First-principles data

* Mg3RhPt2 [P-3m1, trigonal]: HSE06 computed Eg 0.00 eV
* Hf3Mo2Pd(0 1 0) surface [Cmmm, orthorhombic], 13.7 Å film: HSE06 computed Eg 0.00 eV
* Hf2ZnC [R-3m], (11-20) surface, 9.7 Å film: SG4 computed Eg 0.00 eV
* dititanium carbide (Ti2C) [P-3m1, trigonal], (10-10) surface, 10.5 Å film: AM05 computed Eg 0.00 eV
* AgInSTe(0 1 0) surface [Cc, monoclinic], 4.3 Å film: PBEsol computed Eg 1.75 eV
* Y3Zn2Ga(1 1 0) surface [P4/mmm, tetragonal], 5.0 Å film: PBEsol computed Eg 0.00 eV
* BaSn2O3(0 0 1) surface [Imma, orthorhombic], 10.3 Å film: HSE12 computed Eg 1.95 eV
* trigermanium tetranitride (Ge3N4) [I-43d, cubic]: TM computed Eg 2.10 eV